{"compound": "SbTeSe3", "space_group": "No. 11", "method": "r2SCAN+rVV10", "energy of formation [eV/atom]": -0.09}